Calculated properties

Calculations on elemental ruthenium (Ru) [No. 225] (in tension along [110], other stresses relaxed) with r²SCAN (remark: not checked against measurements; approximate; only a few wavevectors were tested) yield a true stress at the first instability (by a soft phonon) of 20.3 GPa and an engineering tensile strain at the first instability of 4.8 %.